Formula	System	Theory	Remark	Formal-charge ionic polarization [μC/cm2]
perovskite BaZrO3 with 2 Y for Ba and 1 Ba vacancy in 8 formula units	lowest arrangement found, stress-free, space group Pmm2, pseudocubic axes a ≤ b ≤ c	DFT (PBEsol)	not checked against measurements; the cell is polar, so this may be a frozen ferroelectric's response; includes local shifts around the defects	20.3
perovskite cell of 8 BaTiO₃ units with co-substitution of 3 Ba by La and 3 Ti by Al	single SQS, zero stress, space group Cm, pseudocubic a ≤ b ≤ c	DFT (PBEsol)	not checked against measurements; the cell is polar, so this may be a frozen ferroelectric's response; includes local shifts around the defects	3.2